Computed values

a-Si₃N₄ with an areal density of 4.3 per nm² for NH₂ and 4.3 per nm² for NH, (cyclopentadienyl)tris(dimethylamido)hafnium adsorbed on a full inhibitor layer of 1,2,4-triazole (bound by triazole + NH2* → C2H2N3* + NH3; 3.4 per nm²), less one molecule per cell,, 1.16 nm² cell | transition-state theory on HSE06-D3(BJ)//r2SCAN+rVV10 (remark: not checked against measurements; one patch of a glass that a learned potential made; the slab has a lower form; with estimated vibrations) | Arrhenius activation energy of molecular desorption (250 °C) 1.13 eV | log10 of the rate constant of molecular desorption in s⁻¹ (150 °C) 5.7 | log10 of the rate constant of molecular desorption in s⁻¹ (250 °C) 8.3 | log10 of the rate constant of molecular desorption in s⁻¹ (350 °C) 10.0
methylated amorphous SiO₂ with 2.8 Si-CH₃/nm² and 1.4 OH/nm² (model of SiOCH), trimethoxy(propyl)silane adsorbed, 1.45 nm² cell | transition-state theory on r2SCAN+rVV10 (remark: not checked against measurements; one patch of a glass that a learned potential made; the slab may have a lower form) | Arrhenius activation energy of molecular desorption (250 °C) 0.89 eV | log10 of the prefactor of molecular desorption in s⁻¹ (250 °C) 19.6 | log10 of the rate constant of molecular desorption in s⁻¹ (150 °C) 9.0 | log10 of the rate constant of molecular desorption in s⁻¹ (250 °C) 11.0 | log10 of the rate constant of molecular desorption in s⁻¹ (350 °C) 12.4
bare W(110), HfCl4 adsorbed on a full inhibitor layer of trimethoxy(propyl)silane (bound by Si(nPr)(OMe)3 → SiC5H13O2* + CH2O* + ½ H2; 2.0 per nm²), 1.48 nm² cell | transition-state theory on r2SCAN+rVV10 (remark: not checked against measurements; with estimated vibrations) | Arrhenius activation energy of molecular desorption (250 °C) 1.87 eV | log10 of the prefactor of molecular desorption in s⁻¹ (250 °C) 17.8 | log10 of the rate constant of molecular desorption in s⁻¹ (150 °C) -4.5 | log10 of the rate constant of molecular desorption in s⁻¹ (250 °C) -0.2 | log10 of the rate constant of molecular desorption in s⁻¹ (350 °C) 2.7
amorphous TiO₂ with 4.1 OH/nm², (1,3-cyclohexadiene)(p-cymene)ruthenium adsorbed, 1.46 nm² cell | transition-state theory on r2SCAN+rVV10 (remark: not checked against measurements; one patch of a glass that a learned potential made) | Arrhenius activation energy of molecular desorption (250 °C) 1.16 eV | log10 of the prefactor of molecular desorption in s⁻¹ (250 °C) 18.6 | log10 of the rate constant of molecular desorption in s⁻¹ (150 °C) 4.7 | log10 of the rate constant of molecular desorption in s⁻¹ (250 °C) 7.4 | log10 of the rate constant of molecular desorption in s⁻¹ (350 °C) 9.2 | log10 of the rate constant of molecular desorption in s⁻¹ (450 °C) 10.5
Mo (110), bare, H2 adsorbed on a full inhibitor layer of methoxytrimethylsilane (bound by SiMe3(OMe) → SiC4H11O* + ½ H2; 2.6 per nm²), 1.54 nm² cell | transition-state theory on r2SCAN+rVV10 (remark: this method missed its lab check on layers' densities and losses; the adsorbed molecule has a nearly broken bond) | Arrhenius activation energy of molecular desorption (250 °C) 0.46 eV | log10 of the prefactor of molecular desorption in s⁻¹ (250 °C) 14.6 | log10 of the rate constant of molecular desorption in s⁻¹ (150 °C) 9.1 | log10 of the rate constant of molecular desorption in s⁻¹ (250 °C) 10.2 | log10 of the rate constant of molecular desorption in s⁻¹ (350 °C) 10.9 | log10 of the rate constant of molecular desorption in s⁻¹ (450 °C) 11.4
amorphous HfO₂ with 6.7 OH/nm², tetrakis(dimethylamido)hafnium adsorbed on a full inhibitor layer of (diethylamino)trimethylsilane (bound by SiMe3(NEt2) + H* → SiC3H9* + C4H11N; 2.5 per nm²), less one molecule per cell,, 1.19 nm² cell | transition-state theory on optB88-vdW//r2SCAN+rVV10 (remark: not checked against measurements; one patch of a glass that a learned potential made; with estimated vibrations) | Arrhenius activation energy of molecular desorption (250 °C) 1.22 eV | log10 of the rate constant of molecular desorption in s⁻¹ (150 °C) 4.6 | log10 of the rate constant of molecular desorption in s⁻¹ (250 °C) 7.4 | log10 of the rate constant of molecular desorption in s⁻¹ (350 °C) 9.2
amorphous Al₂O₃ with 7.2 OH/nm², MoCl5 adsorbed on a full inhibitor layer of butylphosphonic acid (bound by BuPO3H2 + OH* → PC4H10O3* + H2O; 5.4 per nm²), less one molecule per cell,, 1.11 nm² cell | transition-state theory on rev-vdW-DF2//r2SCAN+rVV10 (remark: not checked against measurements; one patch of a glass that a learned potential made; the reference layer relaxed to a lower form; the slab has a lower form; with estimated vibrations) | Arrhenius activation energy of molecular desorption (400 °C) 1.11 eV | log10 of the rate constant of molecular desorption in s⁻¹ (250 °C) 8.7 | log10 of the rate constant of molecular desorption in s⁻¹ (400 °C) 11.1 | log10 of the rate constant of molecular desorption in s⁻¹ (550 °C) 12.6
bare Ru(0001), TiI4 adsorbed, 1.01 nm² cell | transition-state theory on optB88-vdW//r2SCAN+rVV10 (remark: not checked against measurements) | Arrhenius activation energy of molecular desorption (250 °C) 4.56 eV | log10 of the rate constant of molecular desorption in s⁻¹ (150 °C) -36.4 | log10 of the rate constant of molecular desorption in s⁻¹ (250 °C) -26.0 | log10 of the rate constant of molecular desorption in s⁻¹ (350 °C) -18.9 | log10 of the rate constant of molecular desorption in s⁻¹ (450 °C) -13.9
Co (0001), bare, WCl5 adsorbed, 0.84 nm² cell | transition-state theory on r2SCAN+rVV10 (remark: its electronic state is in doubt) | Arrhenius activation energy of molecular desorption (250 °C) 4.06 eV | log10 of the prefactor of molecular desorption in s⁻¹ (250 °C) 18.0 | log10 of the rate constant of molecular desorption in s⁻¹ (150 °C) -30.4 | log10 of the rate constant of molecular desorption in s⁻¹ (250 °C) -21.1 | log10 of the rate constant of molecular desorption in s⁻¹ (350 °C) -14.8 | log10 of the rate constant of molecular desorption in s⁻¹ (450 °C) -10.3
hydroxylated monoclinic ZrO2(-111), with 4.5 bridging OH per nm², tricarbonyl(trimethylenemethane)ruthenium adsorbed on a full inhibitor layer of acetic acid (bound by AcOH + OH* → C2H3O2* + H2O; 4.5 per nm²), less one molecule per cell,, 1.33 nm² cell | transition-state theory on ωB97M-V//r2SCAN+rVV10 (remark: not checked against measurements; with estimated vibrations) | Arrhenius activation energy of molecular desorption (250 °C) 0.89 eV | log10 of the rate constant of molecular desorption in s⁻¹ (150 °C) 6.9 | log10 of the rate constant of molecular desorption in s⁻¹ (250 °C) 9.0 | log10 of the rate constant of molecular desorption in s⁻¹ (350 °C) 10.3
Cu (111), bare, tetrakis(ethylmethylamido)hafnium adsorbed on a full inhibitor layer of 3-hexyne (bound by hexyne → C6H9* + ½ H2; 2.7 per nm²), less one molecule per cell,, 1.48 nm² cell | transition-state theory on optB88-vdW//r2SCAN+rVV10 (remark: not checked against measurements; with estimated vibrations) | Arrhenius activation energy of molecular desorption (250 °C) 1.20 eV | log10 of the rate constant of molecular desorption in s⁻¹ (150 °C) 6.1 | log10 of the rate constant of molecular desorption in s⁻¹ (250 °C) 8.9 | log10 of the rate constant of molecular desorption in s⁻¹ (350 °C) 10.7
bare TiN(100), bis(cyclopentadienyl)ruthenium adsorbed on a full inhibitor layer of butylphosphonic acid (bound by BuPO3H2 → PC4H10O3* + ½ H2; 5.6 per nm²), less one molecule per cell,, 1.78 nm² cell | transition-state theory on r2SCAN+rVV10 (remark: not checked against measurements; with estimated vibrations) | Arrhenius activation energy of molecular desorption (250 °C) 0.50 eV | log10 of the prefactor of molecular desorption in s⁻¹ (250 °C) 16.3 | log10 of the rate constant of molecular desorption in s⁻¹ (150 °C) 10.3 | log10 of the rate constant of molecular desorption in s⁻¹ (250 °C) 11.4 | log10 of the rate constant of molecular desorption in s⁻¹ (350 °C) 12.2
Pt (111), bare, tetrakis(dimethylamido)hafnium adsorbed on a full inhibitor layer of trimethoxy(propyl)silane (bound by Si(nPr)(OMe)3 → SiC6H15O3* + ½ H2; 1.8 per nm²), less one molecule per cell,, 1.67 nm² cell | transition-state theory on optB88-vdW//r2SCAN+rVV10 (remark: not checked against measurements; with estimated vibrations) | Arrhenius activation energy of molecular desorption (250 °C) 3.11 eV | log10 of the rate constant of molecular desorption in s⁻¹ (150 °C) -14.1 | log10 of the rate constant of molecular desorption in s⁻¹ (250 °C) -7.0 | log10 of the rate constant of molecular desorption in s⁻¹ (350 °C) -2.2